Simulation summary

| Formula | System | Method | Remark | Screening function at an interatomic distance of 1 Å | Screening function at an interatomic distance of 1.1 Å |
|---|---|---|---|---|---|
| Re–Tl pair (neutral atoms, isolated) | screened-to-unscreened ratio of the internuclear potential, for the lowest state found | scalar-relativistic r2SCAN | not checked against measurements | 0.00395 | 0.00277 |